- interstitial H in amorphous In-Ti oxide (In:Ti = 5:1), mean over sites: DD-PBE0 + transition-state theory with r2SCAN prefactors (remark: a learned potential made the glass; not checked against measurements; only 5 of 18 sites gave a value) log10 of the lowest-barrier hop's rate per second (charge -1, from H on metal to a hydroxyl, at 100 °C) 3.1, log10 of the lowest-barrier hop's rate per second (charge -1, from H on metal to a hydroxyl, at 250 °C) 6.0, log10 of the lowest-barrier hop's rate per second (charge -1, from H on metal to a hydroxyl, at 400 °C) 7.7
- cubic Co [Fm3̄m], Ti_Co-O_i pair, 108-site supercell, pair separation 1.83 Å, 3 common host neighbors, O coordinated by 3 Co: r²SCAN shortest O-Co distance 1.81 Å